Simulation summary

crystal; symmetry; case; method; remark; result
SrMn2P2; P-3m1; (11-20) surface, 3.8 Å film; r2SCAN; -; "density of states within about 0.2 eV of the Fermi level 0.575 states/eV per atom; spin polarisation near the Fermi level -23.38 %; largest spin moment on one atom 3.246 μB"
Pb2SnO3; P21/m; sheet, 1 layer; HSE06@PBE; -; electron affinity 1.92 eV
anhydrite (CaSO4); -; (1 0 0) face, 7.0 Å slab; PBE0@PBE; -; calculated band gap 8.23 eV
GeSi2N4 (0 1 0) surface; P21/m; 5.9 Å slab; PBE+D3; -; ionization potential 6.19 eV
InGaPAs; Pmc21; -; PBEsol; -; calculated band gap 0.49 eV
Al2SeS; R3m; two-dimensional (2D) nanosheet, N = 2 layers; HSE03; doubtful; electron affinity 3.91 eV
Nb5C2N3; Cm; neutral C interstitial, 30-atom cell; PBE; -; density of states within about 0.4 eV of the Fermi level 0.292 states/eV per atom
HfSnGe2O8; C2; neutral Ge vacancy (VGe) (site 1 of 2), cell size N_atoms = 24; PBE; -; "calculated widest gap near the Fermi level 1.780 eV; calculated gap between filled and empty levels 0.760 eV"